| Compound | Space group | System | Method | Remark | Result |
|---|---|---|---|---|---|
| Ba$_{2}$Zr$_{2}$Se$_{3}$Te$_{3}$ | P-6m2 | - | MACE-MPA-0 (machine-learned potential) | - | lowest optical phonon frequency at Γ (imaginary shown as negative) -48.45 cm^-1 |
| Tl$_{2}$SbBi | P4/mmm | - | vdW-DF2 | - | theoretical band gap E$_{g}$ 0.00 eV |
| LiZr$_{2}$S$_{4}$ | C2/m | - | PET-OMat-S (machine-learned potential) | - | cell volume per atom 20.6 Å³ per atom |
| pyrochlore AgTaO$_{3}$ | - | - | HSE | - | theoretical minimum vertical band gap 3.175 eV |
| PbHfO$_{3}$ | Pm-3m | keeping the PbTiO$_{3}$ lattice | RPBE | without LO-TO splitting | highest-frequency Γ mode without LO–TO splitting 722 cm^-1 |
| BiTeI | - | 2D sheet | r²SCAN | doubtful | ionization energy 5.86 eV |
| SbGaN$_{2}$ | P3m1 | - | LDA | - | cell volume per atom 15.5 Å³ per atom |
| Pb$_{2}$InSbO$_{6}$ | P4/mmm | - | GGA-PBEsol | - | cell volume per atom 13.8 Å³ per atom |